Task: estimate the PET-OMat-S (machine-learned potential) result for FeCo3Si2 (Cm) (Cm order with 38% unlike pairs).
Answer: G_VRH 58.54 GPa, polycrystalline Young's modulus (Hill) 160.0 GPa, highest Γ-point phonon frequency of the simulation cell 386.5 1/cm, ν (Hill average) 0.367, vL (polycrystal) 6.136 km s⁻¹ and speed of sound (shear waves, polycrystal) 2.814 km s⁻¹

Task: estimate the MACE-MPA-0 (machine-learned potential) result for UAu4Al (F-43m).
Answer: heat of formation -0.01 eV/atom

Q: What does DFT (PBEsol) give for Tl3SO3F3 (R3)?
A: The heat of formation is -1.39 eV/atom.

Q: What does DFT (PBEsol) give for Co2PtCu (P4mm)?
A: The C33 is 263.5 GPa, the C44 is 134.1 GPa, the ν (Hill average) is 0.314, the vL (polycrystal) is 5.190 km s⁻¹, the speed of sound (shear waves, polycrystal) is 2.705 km s⁻¹ and the Debye temperature from elastic constants is 394.0 K.

Q: What does DFT (PBEsol) give for BeCd6Se7 (R3)?
A: The bulk elastic modulus is 56 GPa.

Task: estimate the MACE-MPA-0 (machine-learned potential) result for Ba2ScBiO6 (Fm-3m).
Answer: G_VRH 73.87 GPa, polycrystalline Young's modulus (Hill) 182.9 GPa, C11 226.3 GPa, C12 61.45 GPa, C44 68.65 GPa and ν (Hill average) 0.238

Q: What does r2SCAN meta-GGA give for Nb5Ni (Cmmm) (+2% uniaxial strain along [001], other dimensions held)?
A: The mean nearest-neighbour distance is 2.740 Å, the shortest Nb–X distance (X in the first shell) is 2.739 Å and the longest Nb bond length in the first coordination shell is 3.365 Å.

Task: estimate the HISS+SOC result for TaNbW2Co8 (P3m1).
Answer: cell volume per atom 11.9 A^3/atom

Task: estimate the DFT (PBEsol) result for Al5P2AsSb2 (Imm2) (at 3 GPa) (remark: doubtful).
Answer: me* 0.26 m0

Task: estimate the r2SCAN meta-GGA result for Cu3IrAl8 (Pm-3m).
Answer: density ρ 5.155 g/cc, mean nearest-neighbour distance 2.499 Å, unit cell dimension a 5.777 Å and mean distance d_avg of the 4 nearest atoms from the Al site 2.502 Å

Task: estimate the optB88-vdW result for LaTlS2 (R-3m).
Answer: cell volume per atom 29.6 A^3/atom

Q: What does r2SCAN meta-GGA give for Sn6Cd2TeSe7 (I4/mmm) (on the lattice of Sn6Ge2TeSe7)?
A: The mean nearest-neighbour distance is 2.930 Å and the mean distance d_avg of the 6 nearest atoms from the Cd site is 2.963 Å.

Task: estimate the r2SCAN meta-GGA result for PbSn4Se5 (C2/m) (+2.4% biaxial strain in the (001) plane).
Answer: strain energy Es 9.445 meV/atom and average in-plane stress (tensile positive) 2.251 GPa

Task: estimate the DFT-LDA result for MnRuZn4 (Immm) (remark: not the ground state).
Answer: net magnetization 0.60 Bohr magnetons per atom

Q: What does rSCAN give for GeSe2 (Pbcn)?
A: The cell volume per atom is 24.6 A^3/atom.

Task: estimate the r2SCAN+D3(BJ) result for PtNb2S4Se2 (C2/m) (-1.2% biaxial strain in the (010) plane).
Answer: unit cell dimension a 12.03 Å, cell parameter along the b axis 3.318 Å, lattice parameter c 9.817 Å, density ρ 6.239 g/cc, mean nearest-neighbour distance 2.419 Å and shortest S–X distance (X in the first shell) 2.315 Å

Task: estimate the DFT (PBEsol) result for HfTiRu3 (P4mm).
Answer: heat of formation -0.16 eV/atom

Task: estimate the SevenNet-0 (machine-learned potential) result for EuMgBi2 (I4/mmm).
Answer: G_VRH 10.66 GPa, polycrystalline Young's modulus (Hill) 27.91 GPa, C11 52.17 GPa, C12 29.51 GPa, C13 15.13 GPa and C33 23.20 GPa

Q: What does r2SCAN meta-GGA give for NaLiSn2Cl6 (R3)?
A: The bulk elastic modulus is 11 GPa.

Q: What does DFT (PBEsol) give for K2NiH4 (I4/mmm)?
A: The cell volume per atom is 16.9 A^3/atom.

Task: estimate the MS1 result for Zr2NiSi2 (Immm) (remark: doubtful: it includes the strain energy of another functional's geometry).
Answer: heat of formation -0.84 eV/atom

Q: What does GW (G0W0@HSE06) give for C16H4Cl4N4 (P-1) (+0.5% biaxial strain in the (010) plane)?
A: The calculated Eg (direct) is 3.370 eV.

Q: What does LMBJ give for alpha-Mg2C3 (-1% biaxial strain in the (001) plane) (remark: doubtful)?
A: The hole eff. mass (directional harmonic avg.) is 1.443 m0.

Q: What does DFT-LDA give for NbMo3S2Se6 (P-6m2)?
A: The density of states within about 0.4 eV of the Fermi energy is 0.211 states/eV per atom.

Task: estimate the r2SCAN meta-GGA result for FeCoSn (P63/mmc).
Answer: heat of formation 0.18 eV/atom

Q: What does rMS-RPBEl give for LaMnIn5 (P4/mmm) (-1% biaxial strain in the (100) plane)?
A: The density of states within about 0.2 eV of the Fermi energy is 0.537 states/eV per atom, the spin polarisation in the vicinity of the Fermi level is -18.86 % and the largest single-site spin moment (m_max) is 3.321 Bohr magnetons.

Q: What does DFT (PBEsol) give for InAl5SbAs5 (P3m1) (at 2 GPa)?
A: The median optical excitation energy is 4.004 eV.

Q: What does EAM (force field) give for Fe3Co3Pd2 (P4mm)?
A: The lowest zone-centre optic mode frequency (negative when imaginary) is 85.77 1/cm.

Q: What does HSE06 hybrid DFT give for Ag3AuSb4Te4 (P-1) (P-1 order with 33% unlike pairs)?
A: The density of states within about 0.4 eV of the Fermi energy is 0.234 states/eV per atom.

Task: estimate the DFT (PBEsol) result for Hf3AuN (Pm-3m) (+1% biaxial strain in the (110) plane).
Answer: cell volume per atom 16.7 A^3/atom

Task: estimate the PET-OMat-S (machine-learned potential) result for MoFe3B4 (Pm).
Answer: G_VRH 137.3 GPa, polycrystalline Young's modulus (Hill) 345.3 GPa, ν (Hill average) 0.257, vL (polycrystal) 7.596 km s⁻¹, speed of sound (shear waves, polycrystal) 4.341 km s⁻¹ and Debye temperature from elastic constants 697.3 K

Q: What does DFT-LDA give for MgCu2TiTe4 (I-4) (remark: doubtful)?
A: The hole eff. mass (directional harmonic avg.) is 0.738 m0.